When a surface Hf atom (bonded to 6 O, and to N of the adsorbate; 1.5 Å below the adsorbate-free surface's top heavy atom; one of 2 alike) beside intact adsorbed SiH2(NHtBu)2 on monoclinic HfO2(-111) hydroxylated to 2.3 bridged and 2.3 terminal OH groups/nm² (surface concentration Γ = 0.76 nm⁻²) is calculated with PBEsol ΔSCF on r2SCAN+rVV10 geometries (remark: its lab check passed, but had no case like this; less sure for a transition metal in a compound), the core-level Hf 4f7/2 binding-energy shift (relative to the substrate's own line) is -0.05 eV.